DFT results

CuNiVO4 (space group Cmcm) by DFT-r2SCAN → density 5.30 g/cm³, energy above competing phases 22 meV/atom, cohesive energy 5.24 eV/atom
CaZrSiF2 (space group P3m1) by DFT-r2SCAN → density 3.78 g/cm³, energy above competing phases 590 meV/atom, cohesive energy 5.19 eV/atom
Tc2Os2C (space group P6_3/mmc) by DFT-r2SCAN → density 15.80 g/cm³, cohesive energy 7.32 eV/atom, states at Fermi level 0.52 per eV per atom
Li2TiPdAg10B4 (space group P3m1) by DFT-r2SCAN → density 8.33 g/cm³, cohesive energy 3.87 eV/atom, states at Fermi level 0.216 per eV per atom
Cu2Ag6Zn3Si2 (space group P-43m) by DFT-r2SCAN → density 8.65 g/cm³, energy above competing phases 114 meV/atom, cohesive energy 2.92 eV/atom, states at Fermi level 0.20 per eV per atom
SrPt2O4 (space group P4_2/mmc) by DFT-r2SCAN → density 8.60 g/cm³, energy above competing phases 135 meV/atom, cohesive energy 4.81 eV/atom, states at Fermi level 0.54 per eV per atom
Sr2CuTaO6 (space group I4/m) by r2SCAN+U → density 7.02 g/cm³
cubic nickel diphosphide by DFT-r2SCAN → density 4.98 g/cm³, energy above competing phases 10 meV/atom, cohesive energy 4.23 eV/atom, states at Fermi level 0.06 per eV per atom; vs experimental value: density = 4.7 g/cm³ (pyrite)
CaO2 (calcium dioxide) (space group Cmce) by rev-vdW-DF2 → density 3.17 g/cm³, energy above competing phases 33 meV/atom; vs experimental value: CaO2 (I4/mmm): density = 3.23 g/cm³
Be2PdO3 (space group P42/mmc) by DFT-r2SCAN → density 5.56 g/cm³, energy above competing phases 82 meV/atom, cohesive energy 5.47 eV/atom
Ni3CuAl5 (space group R3m) by DFT-r2SCAN → density 5.31 g/cm³, energy above competing phases 32 meV/atom, cohesive energy 4.52 eV/atom, states at Fermi level 0.34 per eV per atom
Sn2SeS (space group Pmn2_1) by DFT-r2SCAN → density 5.37 g/cm³, energy above competing phases 4 meV/atom, cohesive energy 3.47 eV/atom